SiMe3(NHSiMe3) adsorbed on bare Ti(0001), coverage 0.84 per nm², intact
functional: rev-vdW-DF2
remark: the program warned about an electronic state; at best metastable, as a reacted form is lower in r2SCAN+rVV10
shortest bond from adsorbate N to surface Ti: 2.28 Å